| Compound | Space group | System | Theory | Result |
|---|---|---|---|---|
| Ag$_2$AuSb$_4$ | C2/m | -1% biaxial strain in the (001) plane | r²SCAN | longest distance from Au to its first shell of neighbours 2.911 Å; strain normal to the (001) plane 1.679 % |
| Al3AuO6 | P-1 | at 2 GPa | HSE | longest distance from Au to its first shell of neighbours 1.976 Å; change in volume -1.020 % |
| AuBiTe | C2/c | +0.8% biaxial strain in the (001) plane | HSE | longest distance from Au to its first shell of neighbours 3.398 Å; strain normal to the (001) plane -0.225 % |
| MnAu$_8$Cu$_2$ | C2/m | -0.75% biaxial strain in the (100) plane | GGA-PBEsol | longest distance from Au to its first shell of neighbours 3.046 Å; strain normal to the (100) plane 1.244 % |
| NiPtAu$_2$Ag$_4$ | Pm | +3% biaxial strain in the (001) plane | r²SCAN | longest distance from Au to its first shell of neighbours 2.946 Å; strain normal to the (001) plane -2.836 % |
| Y$_4$AuAsSe$_2$ | P2/m | -1.6% uniaxial strain along [010] | r²SCAN | longest distance from Au to its first shell of neighbours 2.894 Å; mean transverse strain 0.502 % |
| Sr$_4$AuZn$_3$ | Pmm2 | - | r²SCAN | longest distance from Au to its first shell of neighbours 2.688 Å |
| AuPTe | Cm | -1.2% uniaxial strain along [010] | GGA-PBEsol | longest distance from Au to its first shell of neighbours 3.128 Å; mean transverse strain 0.453 % |
| AuSn4InSb4 | P2 | at 6 GPa | GGA-PBEsol | longest distance from Au to its first shell of neighbours 2.873 Å; change in volume -7.927 % |
| AuPd$_3$ | Cmmm | at 3 GPa | r²SCAN | longest distance from Au to its first shell of neighbours 2.790 Å; change in volume -1.618 % |
| AuAl | P2$_1$/m | +1.5% uniaxial strain along [001] | r²SCAN | longest distance from Au to its first shell of neighbours 3.310 Å |
| AuAg$_2$Sn$_4$ | C2/m | -3% biaxial strain in the (001) plane | r²SCAN | longest distance from Au to its first shell of neighbours 2.956 Å; strain normal to the (001) plane 4.027 % |
| SrAuSn$_2$ | Cmcm | +2% uniaxial strain along [100] | r²SCAN | longest distance from Au to its first shell of neighbours 2.850 Å; mean transverse strain -0.516 % |